Simulation summary

A random alloy of Lu2Ru0.25Sn1.75O7 (Fd-3m) was studied in r2SCAN, where its mean separation between nearest-neighbor ruthenium and oxygen atoms equals 2.00 Å and its mean separation between nearest-neighbor tin and oxygen atoms equals 2.04 Å.

A randomly substituted solid solution of InTa0.25Nb0.75O4 (P2/c) was studied in r2SCAN, where its mean separation between nearest-neighbor tantalum and oxygen atoms equals 2.00 Å and its mean separation between nearest-neighbor niobium and oxygen atoms equals 2.01 Å.